Simulation summary

Within DFT-r2SCAN, barium monosilicide (BaSi) in Pnma is found to have a 400–700 nm absorption cross section per volume of a sphere in water in the small-particle limit of 12 μm²/μm³ and a 700–1350 nm absorption cross section per volume of a sphere in water in the small-particle limit of 4.8 μm²/μm³. Within DFT-r2SCAN, Ca2Rh5GaGe2 in P4/mbm is found to have a 400–700 nm absorption cross section per volume of a sphere in water in the small-particle limit of 19 μm²/μm³ and a 700–1350 nm absorption cross section per volume of a sphere in water in the small-particle limit of 5.7 μm²/μm³.